Compound & Symmetry & Method & Atomic volume [Å³ per atom] \\
\hline
LiScS$_2$ & R$\bar{3}$m, #166 & PBE+D3(BJ)-ATM & 17.1 \\